First-principles data

rSCAN run on MgHg₄SeTe₄(100) slab [No. 44], 9.1-Å-thick slab finished: VBM depth below vacuum = 5.30 eV
GGA-PBEsol run on Ca₂Pt₃AuGe₄ [No. 115], neutral Ge vacancy (site 2 of 3), 30-atom simulation cell, with respect to the elemental phases finished: defect formation energy = 1.39 eV
r2SCAN meta-GGA run on TiNb₂Ge₂ [No. 127], neutral Ti vacancy, simulation box of 30 atoms finished: DOS within ~0.4 eV of E_F = 0.432 states/eV per atom
HSE06 hybrid DFT run on Ra₂GeO₄(100) slab [No. 139], 10.1-Å-thick slab finished: avg. NN distance r_NN = 2.133 Å, vertical distance between the film's topmost and bottommost nuclei = 8.225 Å, minimum distance between any two atoms = 1.812 Å
N12 run on Tl₂BiAsTe₄ [No. 10], Si at the As position, 1 out of 4 finished: substitutional energy = 0.66 eV
r2SCAN meta-GGA run on Ga₂AlAsTe₃(010) slab [No. 8], 6.1-Å-thick slab finished: calculated minimum direct band gap = 0.175 eV
PBEsol+D3(BJ) run on Mg2Cd2SeTe3 [C2] finished: calculated max. energy gap near E_F = 1.046 eV, calculated electronic gap between occupied and empty levels = 1.046 eV
r2SCAN meta-GGA run on Heusler FeCo2Ge [Fm-3m], Sn substituting for Co, 1 in 16 finished: DOS within ~0.4 eV of E_F = 0.471 states/eV per atom, spin polarization P close to the Fermi level = -42.37 %, net spin magnetization integrated over the cell = 48.4 μB, largest single-site spin moment (m_max) = 3.207 μB
AM05 run on ZrNbGe₂Sb₂ [No. 99], neutral C interstitial, 24-atom simulation cell, with respect to the elemental phases (remark: doubtful: it includes the strain energy of another functional's geometry) finished: defect formation energy = 2.32 eV
MS-PBEl run on Ti₄Mo₃ [No. 12] finished: DOS within ~0.2 eV of E_F = 1.260 states/eV per atom
HSE06 hybrid DFT run on Cr₄SnS₈(001) slab [No. 216], 15.0-Å-thick slab (remark: doubtful: it includes the strain energy of another functional's geometry) finished: E_surf = 0.29 J/m2
rev-vdW-DF2 run on La₂Ni₂GeSi [No. 99], Zn at the Si position, 1 out of 4 (remark: doubtful: it includes the strain energy of another functional's geometry) finished: substitutional energy = 1.00 eV
optPBE-vdW run on HfTiGa4Al6 [I-42m] (remark: doubtful: it includes the strain energy of another functional's geometry) finished: ΔE_mix vs. P-4m2 HfGa₂Al₃ and P-4m2 TiGa₂Al₃ = 4.532 meV per atom
rVV10 run on 4Ha-TaSe₂, Sb at the Ta position (site 1 of 3), 1 out of 12 finished: substitutional energy = 3.20 eV
r2SCAN meta-GGA run on PtGeSb(010) slab [No. 14], 12.9-Å-thick slab finished: avg. NN distance r_NN = 2.519 Å, vertical distance between the film's topmost and bottommost nuclei = 11.47 Å, minimum distance between any two atoms = 2.396 Å
r2SCAN meta-GGA run on Cu₂I₃(010) slab [No. 9], 12.3-Å-thick slab finished: calculated bandgap = 0.00 eV
GGA-PBEsol run on B₈As₃P₅ [No. 8] finished: ΔE_mix vs. P63mc BP and P63mc BAs = 9.876 meV per atom, hole effective mass (harmonic mean over directions) = 0.341 m_e
r2SCAN meta-GGA run on NiAlP(110) slab [No. 216], 3.8-Å-thick slab finished: E_surf = 1.27 J/m2
GGA-PBEsol run on Cd₄S₃Te [No. 160] finished: cell volume per atom = 26.9 A^3/atom
r2SCAN meta-GGA run on Y₈FeGa₂ [No. 12] finished: a-axis lattice constant = 18.24 Å, lattice constant b = 5.001 Å, lattice constant c = 6.602 Å, D_calc = 5.198 g/cm3, avg. NN distance r_NN = 2.910 Å, lattice angle β of the conventional cell = 105.9 deg
rev-vdW-DF2 run on Bi₄SeS₂ [No. 12] finished: average nearest-neighbor distance around S (CN = 3) = 2.804 Å
HSE06 hybrid DFT run on CaCuSn [Pnma], As substituting for Sn, 1 in 8 finished: DOS within ~0.4 eV of E_F = 0.330 states/eV per atom
rVV10 run on HfTiSe3Te [P3m1] (remark: doubtful) finished: DOS within ~0.4 eV of E_F = 0.429 states/eV per atom
PET-OMat-S (machine-learned potential) run on Sc₃AuAl₂(110) slab [No. 123], 7.2-Å-thick slab finished: E_surf = 1.20 J/m2
r2SCAN meta-GGA run on Cd₂SnPbP₄ [No. 82] finished: Debye temperature Θ_D from the average sound velocity = 260.9 K
GGA-PBEsol run on Ir₂Co₅ [No. 166], Rh at the Co position (site 2 of 3), 20% Rh-doped finished: DOS within ~0.4 eV of E_F = 1.358 states/eV per atom, spin polarization P close to the Fermi level = -17.88 %, net spin magnetization integrated over the cell = 6.985 μB, largest single-site spin moment (m_max) = 1.667 μB
r2SCAN meta-GGA run on Ta3TiC3Si [Cm] finished: formation energy per atom = -0.54 eV per atom
r2SCAN meta-GGA run on Cs₂ThH₂S₄ [No. 2] finished: hole effective mass (harmonic mean over directions) = 1.090 m_e
HSE06 hybrid DFT run on IrCuAl₂ [No. 67] finished: DOS within ~0.4 eV of E_F = 0.062 states/eV per atom
rVV10 run on CuGeO₃ [No. 12] (remark: not the ground state) finished: formation energy per atom = -1.25 eV per atom
r2SCAN meta-GGA run on SrCa₂Zn₂Si₂ [No. 166] finished: DOS within ~0.4 eV of E_F = 0.393 states/eV per atom
GGA-PBEsol run on CrN [I4/m], Co substituting for Cr, 1 in 12 finished: DOS within ~0.4 eV of E_F = 0.677 states/eV per atom